[r2SCAN+rVV10 with HSE06 band edges] orthorhombic Sb2Se3 (Pnma), F on Se's site, site 4c at 0.24 0.25 0.23, in the growth that favours it most (remark: The perfect crystal gains by a distortion that a defect or a carrier set off in another calculation, so it is probably unstable at 0 K, and these numbers are for the undistorted form): formation energy E_f of the defect with charge +1 for a Fermi level at the top of the valence band = 0.30 eV, formation energy E_f of the defect with charge 0 for a Fermi level at the top of the valence band = 1.05 eV, formation energy E_f of the defect with charge -1 for a Fermi level at the top of the valence band = 1.40 eV
[r2SCAN with HSE06 band edges] beta-yttrium tetrahydroborate, H self-interstitial, reservoirs: phases into which the host would decompose (remark: further charges may be stable): formation energy E_f of the defect with charge +1 for a Fermi level at the top of the valence band = -1.84 eV, formation energy E_f of the defect with charge 0 for a Fermi level at the top of the valence band = 2.77 eV, formation energy E_f of the defect with charge -1 for a Fermi level at the top of the valence band = 7.30 eV
[r2SCAN+rVV10 with HSE06 band edges] Bi2Se2S (Pnma), S on Bi's site, site 4c at 0.01 0.25 0.17, in the growth that favours it most: formation energy E_f of the defect with charge +1 for a Fermi level at the top of the valence band = 0.48 eV, formation energy E_f of the defect with charge 0 for a Fermi level at the top of the valence band = 1.48 eV, formation energy E_f of the defect with charge -1 for a Fermi level at the top of the valence band = 1.56 eV
[r2SCAN with HSE06 band edges] Sc2Se2S (C2/m), N substituting for S, Δμ at the growth limit of lowest defect ΔHf: formation energy E_f of the defect with charge +1 for a Fermi level at the top of the valence band = 2.27 eV, formation energy E_f of the defect with charge 0 for a Fermi level at the top of the valence band = 2.04 eV, formation energy E_f of the defect with charge -1 for a Fermi level at the top of the valence band = 2.05 eV